DFT results

Q: What does r2SCAN+SOC give for YLa2Mg [#12]?
A: The density of electronic states g(E) within roughly 0.4 eV on either side of the Fermi level is 1.181 states/eV per atom.